| Compound | Space group | Theory | Electrons per atom (filled shells, Pb 6s) | Band centre from the valence band top (filled shells, Pb 6s) [eV] | Electrons per atom (filled shells, Pb 6p) | Band centre from the valence band top (filled shells, Pb 6p) [eV] | Electrons per atom (filled shells, La 5d) | Band centre from the valence band top (filled shells, La 5d) [eV] |
|---|---|---|---|---|---|---|---|---|
| PbLaO2(NO3) | Cm | r2SCAN+rVV10 | 1.8 | -5.22 | 1.0 | -2.07 | 1.1 | -2.58 |